Simulation summary

a collision-limit estimate on PBE0-D3(BJ) gives the gas-phase reaction InI → In + I (remark: not checked against measurements; spin-orbit coupling is treated only roughly) a log10 of the upper limit to the high-pressure-limit rate constant (s⁻¹) at 200 °C of -19.9, a log10 of the upper limit to the high-pressure-limit rate constant (s⁻¹) at 300 °C of -14.0 and a log10 of the upper limit to the high-pressure-limit rate constant (s⁻¹) at 400 °C of -9.8.
a collision-limit estimate on ωB97M(2)//PBE0-D3(BJ) gives the gas-phase reaction Ru(EtCp)(dmpd) → Ru(dmpd) + EtCp (dmpd: 2,4-dimethylpentadienyl) (remark: not checked against measurements; far from the other functionals) a log10 of the upper limit to the high-pressure-limit rate constant (s⁻¹) at 200 °C of -41.7, a log10 of the upper limit to the high-pressure-limit rate constant (s⁻¹) at 300 °C of -30.6 and a log10 of the upper limit to the high-pressure-limit rate constant (s⁻¹) at 400 °C of -22.8.
a collision-limit estimate on PBE0-D3(BJ) gives the gas-phase reaction BiH2(NEtMe) → BiH2 + NEtMe (remark: not checked against measurements) a log10 of the upper limit to the high-pressure-limit rate constant (s⁻¹) at 200 °C of 1.8, a log10 of the upper limit to the high-pressure-limit rate constant (s⁻¹) at 300 °C of 4.7 and a log10 of the upper limit to the high-pressure-limit rate constant (s⁻¹) at 400 °C of 6.7.
a collision-limit estimate on ωB97M-V//PBE0-D3(BJ) gives the gas-phase reaction ZnCl2(thf) → ZnCl2 + THF (thf: tetrahydrofuran) (remark: not checked against measurements) a log10 of the upper limit to the high-pressure-limit rate constant (s⁻¹) at 200 °C of 9.0, a log10 of the upper limit to the high-pressure-limit rate constant (s⁻¹) at 300 °C of 10.4 and a log10 of the upper limit to the high-pressure-limit rate constant (s⁻¹) at 400 °C of 11.5.
a collision-limit estimate on ωB97M(2)//PBE0-D3(BJ) predicts that the gas-phase reaction Bi(iPr)Cl2 → BiCl2 + iPr (remark: not checked against measurements) has a log10 of the upper limit to the high-pressure-limit rate constant (s⁻¹) at 200 °C of -2.5, a log10 of the upper limit to the high-pressure-limit rate constant (s⁻¹) at 300 °C of 1.4 and a log10 of the upper limit to the high-pressure-limit rate constant (s⁻¹) at 400 °C of 4.0.
a collision-limit estimate on ωB97M(2)//PBE0-D3(BJ) predicts that the gas-phase reaction ZnH(NMe2) → ZnH + NMe2 (remark: not checked against measurements) has a log10 of the upper limit to the high-pressure-limit rate constant (s⁻¹) at 200 °C of -15.1, a log10 of the upper limit to the high-pressure-limit rate constant (s⁻¹) at 300 °C of -9.3 and a log10 of the upper limit to the high-pressure-limit rate constant (s⁻¹) at 400 °C of -5.3.
a collision-limit estimate on PBE0-D3(BJ) predicts that the gas-phase reaction WCl5(NH3) → WCl5 + NH3 (remark: not checked against measurements; spin-orbit coupling is treated only roughly) has a log10 of the upper limit to the high-pressure-limit rate constant (s⁻¹) at 200 °C of 4.4, a log10 of the upper limit to the high-pressure-limit rate constant (s⁻¹) at 300 °C of 6.5 and a log10 of the upper limit to the high-pressure-limit rate constant (s⁻¹) at 400 °C of 8.0.
a collision-limit estimate on ωB97M(2)//PBE0-D3(BJ) predicts that the gas-phase reaction V(NtBu)(OiPr)3 → V(NtBu)(OiPr)2 + OiPr (remark: not checked against measurements) has a log10 of the upper limit to the high-pressure-limit rate constant (s⁻¹) at 200 °C of -22.2, a log10 of the upper limit to the high-pressure-limit rate constant (s⁻¹) at 300 °C of -14.6 and a log10 of the upper limit to the high-pressure-limit rate constant (s⁻¹) at 400 °C of -9.3.
a collision-limit estimate on r2SCAN-D4//PBE0-D3(BJ) gives the gas-phase reaction BH2(NEtMe) → BH(NEtMe) + H (remark: not checked against measurements) a log10 of the upper limit to the high-pressure-limit rate constant (s⁻¹) at 200 °C of -29.7, a log10 of the upper limit to the high-pressure-limit rate constant (s⁻¹) at 300 °C of -21.6 and a log10 of the upper limit to the high-pressure-limit rate constant (s⁻¹) at 400 °C of -15.8.
a collision-limit estimate on CCSD(T)//PBE0-D3(BJ) predicts that the gas-phase reaction GeCl3(OH) → GeCl3 + OH (remark: not checked against measurements) has a log10 of the upper limit to the high-pressure-limit rate constant (s⁻¹) at 200 °C of -28.1, a log10 of the upper limit to the high-pressure-limit rate constant (s⁻¹) at 300 °C of -20.1 and a log10 of the upper limit to the high-pressure-limit rate constant (s⁻¹) at 400 °C of -14.5.
a collision-limit estimate on ωB97M(2)//PBE0-D3(BJ) gives the gas-phase reaction MoOF4 → MoOF3 + F (remark: not checked against measurements) a log10 of the upper limit to the high-pressure-limit rate constant (s⁻¹) at 200 °C of -28.7, a log10 of the upper limit to the high-pressure-limit rate constant (s⁻¹) at 300 °C of -20.4 and a log10 of the upper limit to the high-pressure-limit rate constant (s⁻¹) at 400 °C of -14.6.
a collision-limit estimate on ωB97M(2)//PBE0-D3(BJ) predicts that the gas-phase reaction VOCl3 → VOCl2 + Cl (remark: not checked against measurements) has a log10 of the upper limit to the high-pressure-limit rate constant (s⁻¹) at 200 °C of -20.9, a log10 of the upper limit to the high-pressure-limit rate constant (s⁻¹) at 300 °C of -14.2 and a log10 of the upper limit to the high-pressure-limit rate constant (s⁻¹) at 400 °C of -9.6.